First-principles data

compound	space group	method	bulk elastic modulus [GPa]
EuRu2As2	I4/mmm	r2SCAN meta-GGA	80
tetragonal MgAu2	I4/mmm	r2SCAN+rVV10	114
rhombohedral InGeSe	R-3m	r2SCAN meta-GGA	25
monoclinic Cu2MgSiSeS3	Cm	r2SCAN meta-GGA	77
tetragonal Zn2SnGeSb4	I-4	r2SCAN meta-GGA	50
trigonal CaAu6Bi2	P3m1	r2SCAN+rVV10	109
Ca3Ag2Al7	R-3m	r2SCAN meta-GGA	69
rhombohedral PbPdF6	R-3	r2SCAN meta-GGA	19